Simulation summary

Ti$_3$ZnLa$_2$O$_{10}$ in I$\bar{4}$m2, #119, +0.8% isotropic strain within the (110) plane by DFT (PBE) -> atomic volume 13 Å³/atom
Ru$_2$WTa in Pmmm, #47, at 15 GPa by AM05 -> DOS within ~0.2 eV of E$_F$ 0.988 states/eV per atom, mean Fermi speed 4.507 10⁵ m/s
SnAuAg$_2$ in P3m1, #156 by DFT (PBEsol) -> density ρ 11.70 g cm⁻³, mean nearest-neighbour distance 2.885 Å, lattice constant a 3.031 Å, lattice parameter c 9.479 Å, ⟨d$_{NN}$⟩ (Au site, 12-fold coordination) 2.986 Å
ordered Mg$_{0.5}$Cd$_{0.5}$S in R3m, #160 by PBEsol+D3 -> atomic volume 23 Å³/atom
B$_3$N$_2$P in P6$_3$/mmc, #194 by GFN1-xTB (tight binding) (remark: doubtful: it relaxed to a cell whose proportions differ from the given one's by over 8%) -> atomic volume 11 Å³/atom
Co2Ti2O7 in Fdd2 by r2SCAN meta-GGA -> magnetic moment per atom 0.0 μB/atom
FeZr$_6$Te$_2$ in P$\bar{6}$2m, #189, +1.5% isotropic strain within the (0001) plane by PET-OMat-S (machine-learned potential) -> atomic volume 22 Å³/atom
B$_5$P$_3$N$_2$ in R3m, #160 by r2SCAN meta-GGA -> formation energy from the elements -0.3 eV per atom